monoclinic HfO2 in P21/c, W replacing Hf adjacent to interstitial O, charge +1, spin 1/2, about C1 symmetry, nucleus: Hf with 8 O at 2.05 to 2.36 Å, 2.11 Å from the atom with the most spin | r²SCAN on HSE06 geometries (remark: this charge is never the stable one; the isotropic part lacks core polarization) | isotropic component of the ¹⁷⁷Hf hyperfine tensor: -25.4 MHz | dipolar ¹⁷⁷Hf hyperfine coupling constant T (A∥ = a_iso + 2T): -0.61 MHz
a-SiO2 with 4.1 surface OH sites per nm², band of the bend of CH bonded to two C and Hf (the 2nd highest in wavenumber of 6 such; one mode per cell) at the reacting site before the step O-H* + (O)2Hf(C5H5)(NMe2)* → (O)3Hf(C5H5)* + HNMe2 (earlier: HfCp(NMe2)3 binds at O-H and loses NMe2 as HNMe2, then the grafted group loses NMe2 as HNMe2 to another O-H), computational cell 1.5 nm² in area | DFT (PBEsol) (remark: not checked against measurements; one small patch, and a learned potential made the glass) | IR intensity per cell with the field normal to the surface: 0.0 km/mol